DFT results

DFT (PBEsol) gives RaAs2O6 (No. 162) (+0.8% uniaxial strain along [1-100]) a cell volume per atom of 14.1 Å^3/atom.